compound & system & theory & remark & thermochemical threshold energy at 0 K [eV] \\
\hline
gas-phase DEA reaction FeF(CO)$_{3}$ + e⁻ → Fe(CO)$_{3}$ + F⁻ & - & PBE0-D3(BJ)//ωB97X-D3(BJ) & not checked against measurements; a ground state's spin is unsure & 1.12 \\
gas-phase dissociative ionization e⁻ + AlH2(NEtMe2) → AlH2 + NEtMe2⁺ + 2 e⁻ & - & PBE0-D3(BJ)//ωB97X-D3(BJ) & not checked against measurements & 8.62 \\
gas-phase dissociative ionization e⁻ + NMe2Pr → CH3NCH2CH2CH3 + CH3⁺ + 2 e⁻ & parent molecule: N,N-dimethylpropylamine & ωB97M-V//ωB97X-D3(BJ) & - & 12.98 \\
the gas-phase dissociative ionization e⁻ + NbO2(OH) → NbO(OH)⁺ + O + 2 e⁻ & - & PBE0-D3(BJ)//ωB97X-D3(BJ) & not checked against measurements & 13.93 \\
gas-phase dissociative ionization e⁻ + InMe2 → InMe⁺ + CH3 + 2 e⁻ & - & PBE0-D3(BJ)//ωB97X-D3(BJ) & not checked against measurements & 8.41 \\
the gas-phase ion-pair formation e⁻ + TiCl(NH2) → Ti(NH2)⁺ + Cl⁻ + e⁻ & - & CCSD(T)//ωB97X-D3(BJ) & not checked against measurements & 7.94 \\
the gas-phase dissociative electron attachment e⁻ + (CH2SiH2)3 → C3H11Si3 (SMILES [CH]1[SiH2]C[SiH2]C[SiH2]1) + H⁻ & parent molecule: 1,3,5-trisilacyclohexane & r2SCAN-D4//ωB97X-D3(BJ) & not checked against measurements & 3.31 \\
the gas-phase dissociative electron attachment e⁻ + CrO2(NH2)2 → CrO(NH2)2 + O⁻ & - & ωB97M-V//ωB97X-D3(BJ) & not checked against measurements; unsure, as CCSD(T) disagrees; the double hybrid and the other functionals disagree; a structure keeps a stray imaginary mode & 2.79 \\
gas-phase negative ion formation via e⁻ + WH$_{6}$ → WH$_{5}$⁻ + H & - & ωB97M-V//ωB97X-D3(BJ) & not checked against measurements & 1.20 \\
the gas-phase dissociative electron attachment e⁻ + SiCl2I → SiClI + Cl⁻ & - & B2GP-PLYP-D3(BJ)//ωB97X-D3(BJ) & not checked against measurements & -0.60 \\
gas-phase dissociative ionization e⁻ + BMe(OH2) → B(OH2) + CH3⁺ + 2 e⁻ & - & PBE0-D3(BJ)//ωB97X-D3(BJ) & not checked against measurements & 13.78 \\
gas-phase ion-pair formation e⁻ + Htriaz → (CH3)2CHNN⁻ (as loosely held pieces) + NHiPr⁺ (rearranged) + e⁻ & parent molecule: 1,3-diisopropyltriazene & r2SCAN-D4//ωB97X-D3(BJ) & not checked against measurements & 6.14 \\
gas-phase ion-pair formation e⁻ + CdMe → Cd⁺ + CH3⁻ + e⁻ & - & CCSD(T)//ωB97X-D3(BJ) & not checked against measurements & 9.25 \\
the gas-phase dissociative electron attachment e⁻ + GeF4(NCMe) → GeF3(NCMe)⁻ (as loosely held pieces) + F & NCMe: acetonitrile & B2GP-PLYP-D3(BJ)//ωB97X-D3(BJ) & not checked against measurements & 1.22 \\
dissociative (e, 2e) ionization of an isolated GaH$_{3}$(PH$_{3}$) molecule into free PH$_{3}$ and the loosely bound complex GaH$_{3}$⁺ & - & ωB97M-V//ωB97X-D3(BJ) & not checked against measurements & 10.67 \\
CuCl⁻ formation through loss of neutral NH$_{2}$ in DEA to gaseous CuCl(NH$_{2}$) & - & r2SCAN-D4//ωB97X-D3(BJ) & not checked against measurements; the double hybrid and the other functionals disagree & 1.25 \\